First-principles data

We ran r2SCAN+rVV10 on Sc5SbTe5 (C2/m, #12) and found that its volumetric mass density is 5.50 g cm⁻³, its ΔE vs. competing phases is 25 meV per atom, its atomization energy per atom is 4.68 eV per atom and its electronic density of states at the Fermi level N(E_F) is 0.41 per eV per atom. When Be2H2Se (I-42d, #122) is calculated with r2SCAN, the volumetric mass density is 3.07 g cm⁻³, the ΔE vs. competing phases is 78 meV per atom and the atomization energy per atom is 3.31 eV per atom. When BaNi2P2 (I4/mmm, #139) is calculated with r2SCAN, the volumetric mass density is 5.73 g cm⁻³, the ΔE vs. competing phases is -5 meV per atom, the atomization energy per atom is 4.51 eV per atom and the electronic density of states at the Fermi level N(E_F) is 0.66 per eV per atom. We ran r2SCAN on InGaTeSe4 (Cc, #9) and found that its volumetric mass density is 4.91 g cm⁻³, its ΔE vs. competing phases is 71 meV per atom and its atomization energy per atom is 2.95 eV per atom. We ran r2SCAN+rVV10 on SrY2O4 (Pnma) and found that its volumetric mass density is 5.40 g cm⁻³, its ΔE vs. competing phases is -20 meV per atom and its atomization energy per atom is 6.84 eV per atom. Measurements on SrY2O4 (Pnma) find a density of 5.28 g/cm³ (ceramic, 298 K, bulk density of sintered sample, 98.8% dense). When Ba2RhCd (P21/m, #11) is calculated with r2SCAN, the volumetric mass density is 5.93 g cm⁻³, the ΔE vs. competing phases is 20 meV per atom, the atomization energy per atom is 2.92 eV per atom and the electronic density of states at the Fermi level N(E_F) is 0.51 per eV per atom. We ran r2SCAN on LaB2C2 (P4/mbm, #127) and found that its volumetric mass density is 5.27 g cm⁻³, its ΔE vs. competing phases is -87 meV per atom, its atomization energy per atom is 6.83 eV per atom and its electronic density of states at the Fermi level N(E_F) is 0.18 per eV per atom. We ran r2SCAN on Ta6O (C2/c, #15) and found that its volumetric mass density is 16.02 g cm⁻³, its ΔE vs. competing phases is 37 meV per atom, its atomization energy per atom is 7.82 eV per atom and its electronic density of states at the Fermi level N(E_F) is 0.57 per eV per atom.